Calculations on an In atom (bonded to 5 O at 2.05 to 2.20 Å) in amorphous InGaZnO4 quenched at 270 K/ps (defect-free, quenched sample 1) with HSE06 on r2SCAN geometries (remark: such values missed their lab check, which had only other elements; a learned potential made the glass; the sign means little, as η is near 1) yield a ¹¹⁵In nuclear quadrupole coupling constant (C_Q) of 190 MHz. Calculations on an In atom (bonded to 7 O; to 6 O without the defect; 3.81 Å from the defect) at an O vacancy (charge 0; the missing O was bonded to 3 In; nearest metals In at 1.9 Å, In at 2.0 Å, In at 2.3 Å, In at 3.5 Å and In at 3.8 Å) in amorphous In-Ga-Zn oxide (In:Ga:Zn = 10:1:1) with r2SCAN meta-GGA (remark: such values missed their lab check, which had only other elements; a learned potential made the glass; it may ionize in a larger cell; the sign means little, as η is near 1) yield a ¹¹⁵In nuclear quadrupole coupling constant (C_Q) of 144 MHz and a quadrupolar asymmetry of 0.96.